{"compound": "Ga3BP3Sb", "space_group": "No. 38", "method": "DFT-HSE06", "electron band mass [mₑ]": 0.31}
{"compound": "CdTa2O6", "space_group": "No. 44", "method": "DFT-PBEsol", "remark": "doubtful", "electron band mass [mₑ]": 0.55}
{"compound": "K2PbF2Cl2", "space_group": "No. 139", "method": "DFT-PBEsol", "electron band mass [mₑ]": 0.58}
{"compound": "SrCaAuP", "space_group": "No. 216", "method": "DFT-PBEsol", "electron band mass [mₑ]": 0.13}
{"compound": "Ba4SiGeO8", "space_group": "Pmn21", "method": "DFT-PBEsol", "electron band mass [mₑ]": 0.45}
{"compound": "ScGaAl2N4", "space_group": "P4mm", "method": "MS0", "electron band mass [mₑ]": 0.31}
{"compound": "LuRhH6", "space_group": "R-3m", "method": "DFT-r2SCAN", "electron band mass [mₑ]": 0.50}
{"compound": "Lu2In2GaN5", "space_group": "No. 166", "method": "TPSS", "electron band mass [mₑ]": 0.13}
{"compound": "Ca2OPo", "space_group": "No. 129", "method": "GAM", "electron band mass [mₑ]": 0.34}
{"compound": "InGa5As5Sb", "space_group": "No. 156", "method": "HISS", "electron band mass [mₑ]": 0.07}
{"compound": "CaBiS2Cl", "space_group": "No. 12", "method": "DFT-HSE06", "electron band mass [mₑ]": 0.39}
{"compound": "Ga5In3P8", "space_group": "P3m1", "method": "EV93", "electron band mass [mₑ]": 0.21}